DFT results

Task: estimate the mBEEF result for the point defect F_N in cubic Ga2V3N in P4_132 (1 out of 4).
Answer: density of states within about 0.4 eV of the Fermi energy 0.636 states/eV per atom

Task: estimate the DFT (PBEsol) result for the (110) surface plane of tetragonal La2MgN2 in I4/mmm (slab thickness = 10.6 Å).
Answer: density of states within about 0.2 eV of the Fermi energy 0.491 states/eV per atom